When an indium-on-zinc substitution (In_Zn) in ilmenite-type ZnTiO3 (1 in 8) is calculated with PBEsol (remark: doubtful), the total spin moment m_s of the cell is 0.336 μB and the maximum site-projected spin moment is 0.031 μB. We ran HISS on the (100) face of Pt2Pd2Ni5 intermetallic in C2/m, No. 12 (10.4 Å film) (remark: doubtful: the cells may be in different spin or electronic states, so their differences needn't come from the stated change) and found that its net magnetization is 0.63 μ_B/atom. When a sulfur-on-chlorine substitution (S_Cl) in Rb4AuI2Cl in P2/m, No. 10 (1 in 4) is calculated with SevenNet-l3i5+D3(BJ) (machine-learned potential), the energy of substitution is 2.56 eV. When the (100) face of CaMgCu intermetallic in P4/nmm, No. 129 (16.9 Å film) is calculated with HSE06, the density of electronic states g(E) within roughly 0.2 eV on either side of the Fermi level is 0.546 states/eV per atom. When a neutral iridium-site vacancy (V_Ir) in TiIrAl3 intermetallic in Pm-3m, No. 221 (30-atom cell, from the pure elements) is calculated with PBEsol, the formation enthalpy is 3.47 eV. When a selenium-on-nitrogen substitution (Se_N) in CuBC4N4 in P-43m, No. 215 (25% Se) is calculated with r2SCAN, the total spin moment m_s of the cell is 1 μB and the maximum site-projected spin moment is 0.370 μB. When a scandium-on-calcium substitution (Sc_Ca) in Ca2Zn7Al intermetallic in P-4m2, No. 115 (1 in 8) is calculated with r2SCAN+SOC (remark: doubtful: it includes the strain energy of another functional's geometry), the energy of substitution is 0.10 eV. When niobium vanadium oxide (NbV3O8) in Pm, No. 6 is calculated with r2SCAN, the mean V–neighbor distance (6 nearest neighbors) is 1.971 Å and the mean Nb–neighbor distance (6 nearest neighbors) is 1.982 Å. We ran r2SCAN on Pd3In7 intermetallic in Im-3m, No. 229 and found that its unit-cell edge length a is 9.498 Å. Experimentally, Pd3In7 (Im-3m) has a = 9.428 Å (Ru3Sn7 type, grown from In flux, powder XRD). We ran PBEsol on a neutral lanthanum-site vacancy (V_La) (site 5 of 5) in MgLa14Bi intermetallic in P4/mmm, No. 123 (32-atom cell) and found that its density of electronic states g(E) within roughly 0.4 eV on either side of the Fermi level is 1.388 states/eV per atom. When As5P in Aem2, No. 39 is calculated with LDA (remark: without LO-TO splitting), the maximum zone-center phonon frequency (no LO-TO splitting) is 337 cm⁻¹. When ScPbIO6 in P312 is calculated with PBEsol, the stiffness matrix element C13 is 55.64 GPa, the stiffness matrix element C33 is 96.75 GPa, the stiffness matrix element C44 is 37.79 GPa, the Poisson's ratio (Voigt–Reuss–Hill average) is 0.322, the longitudinal sound velocity v_l (polycrystalline) is 4.859 km/s and the transverse elastic wave velocity in the polycrystal is 2.488 km/s.